r2SCAN meta-GGA gives a (101) film of BaPt4Al4 (about 8 Å thick (on the ordered crystal's own axes), with Ga for the outermost Al) a work function of 4.3 eV.
DFT-LDA gives the (101) tetragonal CrTi2 surface (space group I4/mmm) (thickness t = 5.8 Å) a work function of 3.4 eV.
DFT-LDA gives the (001) orthorhombic SnZr2 surface (space group Pnma) (thickness t = 13.7 Å) a work function of 3.1 eV.
DFT (PBEsol) gives the (110) Heusler GaNi2Zr surface (space group Fm-3m) (thickness t = 6.4 Å) a work function of 3.9 eV.
r2SCAN+D3(BJ) predicts that the (110) tetragonal AsCu4 surface (space group I4/m) (thickness t = 12.3 Å) has a work function of 4.1 eV.
r2SCAN meta-GGA gives the (110) monoclinic Ag7Au2Ga2 surface (space group C2/m) (thickness t = 9.3 Å) a work function of 4.4 eV.
DFT (PBEsol) predicts that a (11-20) film of LaYCu2Si2 (about 8 Å thick (on the ordered crystal's own axes), with Ag for the outermost Cu) has a work function of 3.7 eV.
DFT (PBEsol) gives a (0001) slab of Ni3Rh2 (approx. thickness: 10 Å, orientation: {111} (parent cubic basis)) a work function of 5.1 eV.
rev-vdW-DF2 predicts that the (11-20) trigonal PdRh surface (space group P3m1) (thickness t = 5.4 Å) has a work function of 5.2 eV.
HSE06 hybrid DFT predicts that the (100) tetragonal AuGa2Pt2 surface (space group P4/mbm) (thickness t = 11.1 Å) has a work function of 4.9 eV.
DFT-LDA gives the (100) tetragonal Bi2Mg4N surface (space group I4/mmm) (thickness t = 10.9 Å) a work function of 4.0 eV.
HSE06 hybrid DFT gives the (100) surface of Ru3PtNi2 (space group Pmma) (7.4 Å film) a work function of 5.0 eV.